Within MACE-MPA-0 (machine-learned potential), PdFeSc2 (P4/mmm) (remark: without LO-TO splitting) is found to have a maximum zone-center phonon frequency (no LO-TO splitting) of 238 cm^-1.